DFT results

Calculations on an adsorbed silver cluster of 6 atoms on clean monoclinic HfO2(-111) (lowest-energy isomer identified, without surface reaction) with HSE06+D3(BJ)//r2SCAN+rVV10 (remark: the same calculation in r2SCAN+rVV10 missed its lab check; the flat form isn't level) yield an energy released per atom when isolated adatoms aggregate into the cluster (positive if exothermic) of 1.10 eV, a cohesive energy per atom of the adsorbed cluster, including its bonding to the surface, vs. free atoms (positive = bound) of 1.91 eV and a splitting energy into 4-atom + 2-atom adsorbed clusters of 0.89 eV. With PBEsol, we obtain for a cluster of 5 W atoms on TiN(111) where the next N layer is replaced in full by O (lowest-energy isomer identified, without surface reaction) (remark: the same calculation in r2SCAN+rVV10 missed its lab check; an idealized termination) an energy released per atom when isolated adatoms aggregate into the cluster (positive if exothermic) of 0.96 eV, a detachment energy of one atom to an isolated adatom of 1.91 eV, a per-atom energy with the bulk metal as zero of 3.14 eV and a cohesive energy per atom of the adsorbed cluster, including its bonding to the surface, vs. free atoms (positive = bound) of 6.00 eV. With PBEsol, we obtain for a 6-atom Au cluster on monolayer MoS2 (lowest form found, unreacted with the surface) (remark: the same calculation in r2SCAN+rVV10 missed its lab check) an energy released per atom when isolated adatoms aggregate into the cluster (positive if exothermic) of 1.55 eV, a detachment energy of one atom to an isolated adatom of 2.36 eV, a per-atom energy with the bulk metal as zero of 1.20 eV, a cohesive energy per atom of the adsorbed cluster, including its bonding to the surface, vs. free atoms (positive = bound) of 2.54 eV, a splitting energy into 4-atom + 2-atom adsorbed clusters of 1.85 eV and a splitting energy into 3-atom + 3-atom adsorbed clusters of 2.61 eV. With rev-vdW-DF2, we obtain for Rh2/H-Si(111), with one H on every top Si atom (putative ground state, reactive adsorption included) (remark: the same calculation in r2SCAN+rVV10 missed its lab check; it reacts with the surface, and a lower structure may well be missing) an energy released per atom when isolated adatoms aggregate into the cluster (positive if exothermic) of 0.08 eV, a per-atom energy with the bulk metal as zero of 1.21 eV and a cohesive energy per atom of the adsorbed cluster, including its bonding to the surface, vs. free atoms (positive = bound) of 4.90 eV. Calculations on the TaC(100)-supported Mo_3 cluster (bare support) (lowest-energy isomer identified, without surface reaction) with PBEsol (remark: the same calculation in r2SCAN+rVV10 missed its lab check) yield an energy released per atom when isolated adatoms aggregate into the cluster (positive if exothermic) of 1.38 eV, a detachment energy of one atom to an isolated adatom of 1.85 eV, a per-atom energy with the bulk metal as zero of 1.75 eV and a cohesive energy per atom of the adsorbed cluster, including its bonding to the surface, vs. free atoms (positive = bound) of 5.37 eV. With r2SCAN+rVV10, we obtain for a 2-atom In cluster on Mo(110) (lowest form found, unreacted with the surface) (remark: this method missed its lab check) an energy released per atom when isolated adatoms aggregate into the cluster (positive if exothermic) of 0.13 eV, a detachment energy of one atom to an isolated adatom of 0.26 eV and a cohesive energy per atom of the adsorbed cluster, including its bonding to the surface, vs. free atoms (positive = bound) of 3.47 eV. Calculations on a 6-atom Co cluster on α-cristobalite SiO2(101) with 4.9 F per nm² (lowest form found, unreacted with the surface) with rev-vdW-DF2 (remark: the same calculation in r2SCAN+rVV10 missed its lab check; a cluster changed between flat and heaped in this method) yield an energy released per atom when isolated adatoms aggregate into the cluster (positive if exothermic) of 2.73 eV, a per-atom energy with the bulk metal as zero of 2.30 eV and a cohesive energy per atom of the adsorbed cluster, including its bonding to the surface, vs. free atoms (positive = bound) of 2.87 eV. Calculations on a supported W_2 cluster on a single layer of WSe2 (lowest-energy isomer identified, without surface reaction) with r2SCAN+rVV10 (remark: this method missed its lab check; rests on an intact structure that is metastable against reacting with the surface) yield an energy released per atom when isolated adatoms aggregate into the cluster (positive if exothermic) of 1.52 eV, a detachment energy of one atom to an isolated adatom of 3.03 eV, a per-atom energy with the bulk metal as zero of 5.66 eV and a cohesive energy per atom of the adsorbed cluster, including its bonding to the surface, vs. free atoms (positive = bound) of 2.69 eV. Calculations on a cluster of 6 Mo atoms on a 1L h-BN sheet (lowest-energy isomer identified, without surface reaction) with rev-vdW-DF2 (remark: the same calculation in r2SCAN+rVV10 missed its lab check) yield an energy released per atom when isolated adatoms aggregate into the cluster (positive if exothermic) of 3.62 eV, a detachment energy of one atom to an isolated adatom of 5.23 eV, a per-atom energy with the bulk metal as zero of 2.88 eV, a cohesive energy per atom of the adsorbed cluster, including its bonding to the surface, vs. free atoms (positive = bound) of 3.88 eV, a splitting energy into 4-atom + 2-atom adsorbed clusters of 5.32 eV and a splitting energy into 3-atom + 3-atom adsorbed clusters of 6.38 eV. With RPBE, we obtain for Pd cluster with 6 atoms on Ru(0001) (lowest-energy isomer identified, without surface reaction) (remark: the same calculation in r2SCAN+rVV10 missed its lab check; a larger cell may hold a lower, longer shape) an energy released per atom when isolated adatoms aggregate into the cluster (positive if exothermic) of 0.22 eV, a detachment energy of one atom to an isolated adatom of 0.38 eV, a cohesive energy per atom of the adsorbed cluster, including its bonding to the surface, vs. free atoms (positive = bound) of 3.29 eV, a splitting energy into 4-atom + 2-atom adsorbed clusters of 0.57 eV and a splitting energy into 3-atom + 3-atom adsorbed clusters of 0.54 eV. With rev-vdW-DF2, we obtain for a 5-atom Au cluster on bare α-Al2O3(0001) (lowest form found, unreacted with the surface) (remark: the same calculation in r2SCAN+rVV10 missed its lab check; the flat form isn't level) an energy released per atom when isolated adatoms aggregate into the cluster (positive if exothermic) of 1.27 eV, a detachment energy of one atom to an isolated adatom of 1.27 eV, a per-atom energy with the bulk metal as zero of 1.08 eV, a cohesive energy per atom of the adsorbed cluster, including its bonding to the surface, vs. free atoms (positive = bound) of 2.29 eV and a splitting energy into 3-atom + 2-atom adsorbed clusters of 0.94 eV. Calculations on the RuO2(110)-supported Cu_5 cluster (bare support) (lowest-energy isomer identified, without surface reaction) with r2SCAN+rVV10 (remark: this method missed its lab check; the slab's magnetism may be an artefact) yield an energy released per atom when isolated adatoms aggregate into the cluster (positive if exothermic) of 1.02 eV, a detachment energy of one atom to an isolated adatom of 1.27 eV, a per-atom energy with the bulk metal as zero of 0.66 eV, a cohesive energy per atom of the adsorbed cluster, including its bonding to the surface, vs. free atoms (positive = bound) of 3.47 eV and a splitting energy into 3-atom + 2-atom adsorbed clusters of 1.20 eV. Calculations on a 2-atom In cluster on graphene (lowest form found, unreacted with the surface) with rev-vdW-DF2 (remark: the same calculation in r2SCAN+rVV10 missed its lab check) yield an energy released per atom when isolated adatoms aggregate into the cluster (positive if exothermic) of 0.15 eV, a detachment energy of one atom to an isolated adatom of 0.30 eV and a cohesive energy per atom of the adsorbed cluster, including its bonding to the surface, vs. free atoms (positive = bound) of 1.05 eV. Calculations on Cu_6/β-Si3N4(0001) (bare surface) (lowest-energy isomer identified, without surface reaction) with HSE06+D3(BJ)//r2SCAN+rVV10 (remark: the same calculation in r2SCAN+rVV10 missed its lab check; the surface is metastable, as it has a lower form) yield an energy released per atom when isolated adatoms aggregate into the cluster (positive if exothermic) of 0.21 eV, a cohesive energy per atom of the adsorbed cluster, including its bonding to the surface, vs. free atoms (positive = bound) of 3.42 eV and a splitting energy into 4-atom + 2-atom adsorbed clusters of 0.50 eV. Calculations on a 2-atom Sn cluster on bare NiSi(010), in the setting Pnma, whose b is the shortest axis (putative ground state, reactive adsorption included) with r2SCAN+rVV10 (remark: this method missed its lab check; may include a change of the surface itself; it reacts with the surface, and a lower structure may well be missing; the thin slab distorts; the surface is metastable, as it has a lower form) yield an energy released per atom when isolated adatoms aggregate into the cluster (positive if exothermic) of -0.09 eV and a cohesive energy per atom of the adsorbed cluster, including its bonding to the surface, vs. free atoms (positive = bound) of 4.30 eV. Calculations on Ni cluster with 5 atoms on W(110) (lowest-energy isomer identified, without surface reaction) with r2SCAN+rVV10 (remark: this method missed its lab check) yield an energy released per atom when isolated adatoms aggregate into the cluster (positive if exothermic) of 0.24 eV, a detachment energy of one atom to an isolated adatom of 0.31 eV, a per-atom energy with the bulk metal as zero of -0.12 eV, a cohesive energy per atom of the adsorbed cluster, including its bonding to the surface, vs. free atoms (positive = bound) of 4.97 eV and a splitting energy into 3-atom + 2-atom adsorbed clusters of 0.39 eV. Calculations on a 4-atom W cluster on bare cubic TaN(100), distorted (lowest form found, unreacted with the surface) with PBEsol (remark: the same calculation in r2SCAN+rVV10 missed its lab check; rests on an intact structure that is metastable against reacting with the surface; a soft, vacancy-free slab, unlike the real crystal) yield an energy released per atom when isolated adatoms aggregate into the cluster (positive if exothermic) of 1.84 eV, a detachment energy of one atom to an isolated adatom of 3.15 eV, a per-atom energy with the bulk metal as zero of 2.23 eV, a cohesive energy per atom of the adsorbed cluster, including its bonding to the surface, vs. free atoms (positive = bound) of 6.92 eV and a splitting energy into 2-atom + 2-atom adsorbed clusters of 3.09 eV. Calculations on a 2-atom Co cluster on Pt(111) (lowest form found, unreacted with the surface) with r2SCAN+rVV10 (remark: this method missed its lab check; includes a change of the slab's own moment; the program warned about an electronic state) yield an energy released per atom when isolated adatoms aggregate into the cluster (positive if exothermic) of 0.00 eV, a detachment energy of one atom to an isolated adatom of 0.01 eV and a cohesive energy per atom of the adsorbed cluster, including its bonding to the surface, vs. free atoms (positive = bound) of 4.16 eV. Calculations on the MgO(100)-supported Rh_3 cluster (bare support) (lowest-energy isomer identified, without surface reaction) with rev-vdW-DF2 (remark: the same calculation in r2SCAN+rVV10 missed its lab check) yield an energy released per atom when isolated adatoms aggregate into the cluster (positive if exothermic) of 1.44 eV, a detachment energy of one atom to an isolated adatom of 2.46 eV, a per-atom energy with the bulk metal as zero of 2.95 eV and a cohesive energy per atom of the adsorbed cluster, including its bonding to the surface, vs. free atoms (positive = bound) of 3.16 eV. With rev-vdW-DF2, we obtain for a supported Cu_4 cluster on a single layer of MoSe2 (lowest-energy isomer identified, without surface reaction) (remark: the same calculation in r2SCAN+rVV10 missed its lab check) an energy released per atom when isolated adatoms aggregate into the cluster (positive if exothermic) of 0.77 eV, a detachment energy of one atom to an isolated adatom of 1.21 eV, a per-atom energy with the bulk metal as zero of 1.57 eV, a cohesive energy per atom of the adsorbed cluster, including its bonding to the surface, vs. free atoms (positive = bound) of 2.02 eV and a splitting energy into 2-atom + 2-atom adsorbed clusters of 1.23 eV. With RPBE, we obtain for a 4-atom Ru cluster on bare WC(0001), ending in W (lowest form found, unreacted with the surface) (remark: the same calculation in r2SCAN+rVV10 missed its lab check; a larger cell may hold a lower, longer shape) an energy released per atom when isolated adatoms aggregate into the cluster (positive if exothermic) of 0.14 eV, a detachment energy of one atom to an isolated adatom of 0.14 eV, a per-atom energy with the bulk metal as zero of 0.29 eV, a cohesive energy per atom of the adsorbed cluster, including its bonding to the surface, vs. free atoms (positive = bound) of 5.68 eV and a splitting energy into 2-atom + 2-atom adsorbed clusters of 0.28 eV. Calculations on a 2-atom Ag cluster on monolayer WS2 (lowest form found, unreacted with the surface) with rev-vdW-DF2 (remark: the same calculation in r2SCAN+rVV10 missed its lab check) yield an energy released per atom when isolated adatoms aggregate into the cluster (positive if exothermic) of 0.62 eV, a detachment energy of one atom to an isolated adatom of 1.24 eV, a per-atom energy with the bulk metal as zero of 1.57 eV and a cohesive energy per atom of the adsorbed cluster, including its bonding to the surface, vs. free atoms (positive = bound) of 1.20 eV. Calculations on Ag_6/1T-HfS2 (monolayer) (lowest-energy isomer identified, without surface reaction) with HSE06+D3(BJ)//r2SCAN+rVV10 (remark: the same calculation in r2SCAN+rVV10 missed its lab check; the program warned about an electronic state) yield an energy released per atom when isolated adatoms aggregate into the cluster (positive if exothermic) of 0.50 eV, a cohesive energy per atom of the adsorbed cluster, including its bonding to the surface, vs. free atoms (positive = bound) of 1.89 eV and a splitting energy into 4-atom + 2-atom adsorbed clusters of 1.47 eV. With HSE06+D3(BJ)//r2SCAN+rVV10, we obtain for a 6-atom Ir cluster on bare wurtzite ZnO(10-10) (lowest form found, unreacted with the surface) (remark: the same calculation in r2SCAN+rVV10 missed its lab check; a larger cell may hold a lower, longer shape; rests on an intact structure that is metastable against reacting with the surface; the program warned about an electronic state; the flat form isn't level) an energy released per atom when isolated adatoms aggregate into the cluster (positive if exothermic) of 2.07 eV, a cohesive energy per atom of the adsorbed cluster, including its bonding to the surface, vs. free atoms (positive = bound) of 4.57 eV and a splitting energy into 4-atom + 2-atom adsorbed clusters of 2.71 eV. With rev-vdW-DF2, we obtain for the InP(110)-supported Ag_4 cluster (bare support) (lowest-energy isomer identified, without surface reaction) (remark: the same calculation in r2SCAN+rVV10 missed its lab check; an atom lies within the surface) an energy released per atom when isolated adatoms aggregate into the cluster (positive if exothermic) of 0.49 eV, a detachment energy of one atom to an isolated adatom of 0.77 eV, a per-atom energy with the bulk metal as zero of 0.57 eV, a cohesive energy per atom of the adsorbed cluster, including its bonding to the surface, vs. free atoms (positive = bound) of 2.19 eV and a splitting energy into 2-atom + 2-atom adsorbed clusters of 0.05 eV. With r2SCAN+rVV10, we obtain for Co cluster with 6 atoms on Ir(111) (lowest-energy isomer identified, without surface reaction) (remark: this method missed its lab check; a larger cell may hold a lower, longer shape) an energy released per atom when isolated adatoms aggregate into the cluster (positive if exothermic) of 0.37 eV, a detachment energy of one atom to an isolated adatom of 0.61 eV, a cohesive energy per atom of the adsorbed cluster, including its bonding to the surface, vs. free atoms (positive = bound) of 4.45 eV, a splitting energy into 4-atom + 2-atom adsorbed clusters of 1.11 eV and a splitting energy into 3-atom + 3-atom adsorbed clusters of 0.85 eV. Calculations on a 4-atom Rh cluster on Cu(111) (lowest form found, unreacted with the surface) with r2SCAN+rVV10 (remark: this method missed its lab check) yield an energy released per atom when isolated adatoms aggregate into the cluster (positive if exothermic) of 1.00 eV, a detachment energy of one atom to an isolated adatom of 1.59 eV, a per-atom energy with the bulk metal as zero of 1.32 eV, a cohesive energy per atom of the adsorbed cluster, including its bonding to the surface, vs. free atoms (positive = bound) of 4.47 eV and a splitting energy into 2-atom + 2-atom adsorbed clusters of 1.77 eV. With RPBE, we obtain for Cu cluster with 3 atoms on Ta(110) (lowest-energy isomer identified, without surface reaction) (remark: the same calculation in r2SCAN+rVV10 missed its lab check) an energy released per atom when isolated adatoms aggregate into the cluster (positive if exothermic) of 0.04 eV, a detachment energy of one atom to an isolated adatom of 0.08 eV, a per-atom energy with the bulk metal as zero of -0.26 eV and a cohesive energy per atom of the adsorbed cluster, including its bonding to the surface, vs. free atoms (positive = bound) of 3.30 eV. Calculations on a 3-atom Pt cluster on bare AlN(10-10) (lowest form found, unreacted with the surface) with PBEsol (remark: the same calculation in r2SCAN+rVV10 missed its lab check) yield an energy released per atom when isolated adatoms aggregate into the cluster (positive if exothermic) of 0.57 eV, a detachment energy of one atom to an isolated adatom of 1.16 eV and a per-atom energy with the bulk metal as zero of 1.38 eV. Calculations on Ag_6 on clean Ge(100)-p(2×2) with buckled dimers (lowest-energy isomer identified, without surface reaction) with rev-vdW-DF2 (remark: the same calculation in r2SCAN+rVV10 missed its lab check; may include a change of the surface itself) yield an energy released per atom when isolated adatoms aggregate into the cluster (positive if exothermic) of 0.45 eV. Calculations on Ti6/Ti(0001) (lowest-energy isomer identified, without surface reaction) with PBEsol (remark: the same calculation in r2SCAN+rVV10 missed its lab check; the program warned about an electronic state; the slab's magnetism may be an artefact) yield an energy released per atom when isolated adatoms aggregate into the cluster (positive if exothermic) of 0.45 eV, a detachment energy of one atom to an isolated adatom of 0.60 eV, a per-atom energy with the bulk metal as zero of 0.29 eV, a cohesive energy per atom of the adsorbed cluster, including its bonding to the surface, vs. free atoms (positive = bound) of 5.53 eV, a splitting energy into 4-atom + 2-atom adsorbed clusters of 0.92 eV and a splitting energy into 3-atom + 3-atom adsorbed clusters of 0.25 eV.